Calculated properties

compound, case, method, remark, harmonic wavenumber of the band's lowest mode [cm-1], harmonic wavenumber of the band's highest mode [cm-1]
aminated monoclinic HfO2(001) with 3.8 bridging NH2 and 3.8 bridging OH per nm², "band of the antisymmetric C-H stretch of CH3 bonded to Si (6 modes per cell) at the reacting site after the step N-H* + SiMe3(NMe2) → N-SiMe3* + HNMe2, 1.1 nm² surface cell", r²SCAN+rVV10, such values missed their lab check in r2SCAN+rVV10; the product may have lower forms, 3074, 3103